DFT results

When tetragonal Ti2PbSrO6 (P4/mmm, tetragonal) ((001) in-plane biaxial strain of -1%) is calculated with r²SCAN (remark: doubtful), the hole conductivity effective mass (directional harmonic mean) is 0.841 m_0.
When monoclinic SnZrO4 (C2, monoclinic) ((001) in-plane biaxial strain of +1.5%) is calculated with LDA (remark: doubtful), the hole conductivity effective mass (directional harmonic mean) is 7.252 m_0.
We ran GGA-PBEsol on natisite-type TiLi2SiO5 ((001) in-plane biaxial strain of +1.5%) and found that its hole conductivity effective mass (directional harmonic mean) is 1.468 m_0, its energy relative to the unstrained structure is 2.682 meV/atom and its ⟨σ_∥⟩ (tension positive) is 2.913 GPa.
When trigonal Zr2HfO6 (P-3m1, trigonal) (under 2 GPa pressure) is calculated with GLLB-SC, the hole conductivity effective mass (directional harmonic mean) is 0.834 m_0.
When Mo2STe3 (Imm2) (-1% biaxial strain in the (010) plane) is calculated with r2SCAN+rVV10 (remark: doubtful), the hole conductivity effective mass (directional harmonic mean) is 1.047 m_0.
When a sheet of SnGe3Se4 (-0.8% biaxial strain in its plane) is calculated with rSCAN (remark: doubtful: it relaxed to a cell whose proportions differ from the given one's by over 8%), the hole conductivity effective mass (directional harmonic mean) is 0.287 m_0, the energy relative to the unstrained structure is 1.038 meV/atom and the average in-plane stress (tensile positive) is -0.394 N/m.
When an isolated sheet of Sc2SeTe2 (uniaxial strain ε_yy = +3%, y in-plane and ⊥ shortest lattice vector) is calculated with GGA-PBE, the hole conductivity effective mass (directional harmonic mean) is 0.194 m_0, the energy relative to the unstrained structure is 4.818 meV/atom and the 2D uniaxial stress σ (positive in tension) is 1.954 N/m.
When LuScF6 (P-3m1) is calculated with WC, the hole conductivity effective mass (directional harmonic mean) is 2.687 m_0.